Q: What does MACE-MPA-0 (machine-learned potential) give for BaFe2HfO6 [R32] (remark: without LO-TO splitting)?
A: The highest-frequency Γ mode without LO–TO splitting is 646 cm^-1.